{"compound": "TiAgCu4", "space_group": "F-43m", "method": "PET-MAD-S 1.6 (machine-learned potential)", "lowest zone-center optical phonon frequency (negative if imaginary) [1/cm]": 87.23}
{"compound": "yttrium bismuth oxide Y6BiO12", "space_group": "R-3, rhombohedral", "system": "-4.5% biaxial strain in the (11-20) plane", "method": "MACE-MPA-0 (machine-learned potential)", "lowest zone-center optical phonon frequency (negative if imaginary) [1/cm]": 98.68}
{"compound": "potassium palladium selenide K2PdSe2", "space_group": "Cmc21, orthorhombic", "system": "on the lattice of K2PdS2", "method": "DFT (r2SCAN)", "mean nearest-neighbour distance [Å]": 2.734, "average distance from the Se site to its 2 nearest neighbors [Å]": 2.458}
{"compound": "Cu2Al", "space_group": "Cmc21", "method": "DFT (PBEsol)", "atomic volume [A^3/atom]": 12.7}
{"compound": "AuLa2LiO2Te2", "space_group": "P-4m2, tetragonal", "system": "+1.5% biaxial strain in the (001) plane", "method": "HISS", "calculated direct band gap [eV]": 2.509, "ΔE vs. the undeformed cell [meV per atom]": 3.793, "⟨σ∥⟩ (tension positive) [GPa]": 1.835}
{"compound": "ScAlN2", "space_group": "Pmmm", "method": "DFT (r2SCAN)", "atomic volume [A^3/atom]": 9.9}
{"compound": "MgGe2O5", "space_group": "Cmcm, orthorhombic", "method": "DFT (r2SCAN)", "atomic volume [A^3/atom]": 10.6}
{"compound": "MgCdZn2", "space_group": "I4/mmm", "method": "PET-MAD-S 1.6 (machine-learned potential)", "heat of formation [eV atom⁻¹]": -0.01}
{"compound": "RbAg3Se2", "space_group": "P-3m1", "method": "DFT (PBEsol)", "total (electronic + ionic) dielectric constant": 8.1}
{"compound": "rubidium lithium tin chloride RbLiSnCl6", "space_group": "P312, trigonal", "system": "at 3 GPa", "method": "DFT (r2SCAN)", "atomic volume [A^3/atom]": 26.0}
{"compound": "silver gallium selenide (AgGaSe2)", "space_group": "Pmn21, orthorhombic", "method": "DFT (PBEsol)", "heat of formation [eV atom⁻¹]": -0.34, "experimental value": "AgGaSe2 (I-42d): formation enthalpy -239.4 kJ/mol, or -0.6203 eV/atom (298 K, EMF)"}
{"compound": "V4IBr7", "space_group": "P3m1, trigonal", "method": "HSE06+D3(BJ)", "remark": "not the ground state", "calculated energy band gap [eV]": 3.77}
{"compound": "lithium yttrium selenide LiYSe2", "space_group": "R3m, rhombohedral", "method": "WC", "remark": "doubtful: it includes the strain energy of another functional's geometry", "heat of formation [eV atom⁻¹]": -1.68}
{"compound": "strontium cadmium oxide SrCdO2", "space_group": "R-3m, rhombohedral", "method": "DFT (PBEsol)", "shear modulus (VRH average) [GPa]": 40.55, "modulus of elasticity (Hill average) [GPa]": 108.8, "single-crystal elastic constant C11 [GPa]": 179.6, "single-crystal elastic constant C12 [GPa]": 96.49, "single-crystal elastic constant C13 [GPa]": 77.59}
{"compound": "Ag-In compound AgIn", "space_group": "P4/nmm, tetragonal", "method": "hybrid DFT (HSE06)", "calculated energy band gap [eV]": 0.00}
{"compound": "Hf-Pd-Ag-Cd compound HfPdAgCd", "space_group": "F-43m, cubic", "method": "DFT (r2SCAN)", "heat of formation [eV atom⁻¹]": -0.30}
{"compound": "tetradymite (Bi2Te2S)", "space_group": "R-3m, rhombohedral", "system": "-3% uniaxial strain along [11-20]", "method": "r²SCAN+rVV10", "lattice constant c [Å]": 30.82, "density ρ [g cm⁻³]": 7.442, "mean nearest-neighbour distance [Å]": 3.000, "minimum first-shell distance around Te [Å]": 3.018, "distance from Te to its farthest first-shell neighbor [Å]": 3.030, "avg. transverse strain εT [%]": 0.958, "experimental value": "unstrained Bi2Te2S (tetradymite, R-3m): a = 4.238, c = 29.589 Å, density 7.3 g/cm³ (natural mineral)"}
{"compound": "W3Ge4Si2", "space_group": "C222, orthorhombic", "method": "DFT-LDA", "calculated energy band gap [eV]": 0.00}
{"compound": "Co2GeS4", "space_group": "I-42m, tetragonal", "method": "DFT (r2SCAN)", "atomic volume [A^3/atom]": 20.2}
{"compound": "CaHgZn2Te4", "space_group": "I-4", "method": "hybrid DFT (HSE06)", "calculated energy band gap [eV]": 1.54}
{"compound": "Ca2SrNP", "space_group": "P4/mmm, tetragonal", "method": "DD-r²SCANH", "calculated direct band gap [eV]": 1.456}
{"compound": "iron cobalt germanide FeCoGe4", "space_group": "Cmmm, orthorhombic", "method": "DFT (PBEsol)", "atomic volume [A^3/atom]": 16.3}
{"compound": "Nb-Mo-Al compound NbMo2Al9", "space_group": "Fmmm, orthorhombic", "method": "DFT (PBEsol)", "N(E) within ~0.4 eV of EF [states/eV per atom]": 0.404, "maximum phonon frequency at Γ (simulation cell) [1/cm]": 403.0}
{"compound": "tin germanide SnGe", "space_group": "R-3m, rhombohedral", "method": "hybrid DFT (HSE06)", "N(E) within ~0.2 eV of EF [states/eV per atom]": 0.105}